First-principles data

formula; symmetry; system; functional; substitution energy [eV]
Ir4InSe8; I-4m2, #119; Pt_{Ir} center, 1 in 8; hybrid DFT (HSE06); -0.69